At the HSE06 level, NaMg14GaS16 [I4/mmm] shows a computed band gap including spin-orbit coupling of 2.80 eV, a mass per unit volume of 2.78 g/cc and a formation energy ΔEcp relative to the most competing phases of 29 meV per atom.
According to r2SCANh, Lu4Ta12O35S [Cm, No. 8] has a computed band gap including spin-orbit coupling of 2.93 eV, a mass per unit volume of 9.04 g/cc and a formation energy ΔEcp relative to the most competing phases of 29 meV per atom.
According to HSE06, HgBe7Te8 [C2, No. 5] has a computed band gap including spin-orbit coupling of 2.21 eV.
At the HSE06 level, Dy10TiSi9O34 [Cm, No. 8] (remark: 4f levels left out) shows a computed band gap including spin-orbit coupling of 4.89 eV.
According to HSE06, Sr11PdTa8O32 [P2] has a computed band gap including spin-orbit coupling of 3.27 eV, a mass per unit volume of 6.40 g/cc and a formation energy ΔEcp relative to the most competing phases of 95 meV per atom.
At the HSE06 level, Cu3Mg3HgSbO8 [R-3m] shows a computed band gap including spin-orbit coupling of 2.62 eV.
According to B3LYP, Au17InAl18S36 [Amm2, No. 38] has a computed band gap including spin-orbit coupling of 1.66 eV.
According to HSE06, K15MgIn15SnO32 [Cm, No. 8] has a computed band gap including spin-orbit coupling of 3.07 eV.
At the r2SCANh level, RuZn16Ge8Si7As32 [P-4] shows a computed band gap including spin-orbit coupling of 1.17 eV, a mass per unit volume of 5.12 g/cc and a formation energy ΔEcp relative to the most competing phases of 26 meV per atom.
According to B3LYP, TlCu12Al11Te12S12 [P1, No. 1] has a computed band gap including spin-orbit coupling of 1.33 eV, a mass per unit volume of 4.51 g/cc and a formation energy ΔEcp relative to the most competing phases of 129 meV per atom.
According to HSE06, Sc2Ga5RhO12 [P-1, No. 2] has a computed band gap including spin-orbit coupling of 3.67 eV.
At the HSE06 level, RhSn10Ge4SbO32 [Cm, No. 8] shows a computed band gap including spin-orbit coupling of 1.61 eV, a mass per unit volume of 6.83 g/cc and a formation energy ΔEcp relative to the most competing phases of 40 meV per atom.
At the HSE06 level, Ca4Bi9CdSbO30 [P3, No. 143] shows a computed band gap including spin-orbit coupling of 2.49 eV.
At the r2SCANh level, Sr8ZrTi6TeO24 [P-1, No. 2] shows a computed band gap including spin-orbit coupling of 1.38 eV, a mass per unit volume of 5.28 g/cc and a formation energy ΔEcp relative to the most competing phases of 66 meV per atom.
According to HSE06, LiMg14GaS16 [I4/mmm, No. 139] has a computed band gap including spin-orbit coupling of 2.69 eV, a mass per unit volume of 2.77 g/cc and a formation energy ΔEcp relative to the most competing phases of 30 meV per atom.
According to HSE06, LiZn2Ta2F15 [P2/c, No. 13] has a computed band gap including spin-orbit coupling of 6.55 eV.